Task: estimate the HSE06@PBE result for the (110) facet of anatase-type zirconium dioxide (space group I41/amd) (4.2-Å-thick slab).
Answer: E_vac − E_CBM 1.8 eV
As measured, ZrO2 (phase not stated) has an electron affinity of 2.5 eV.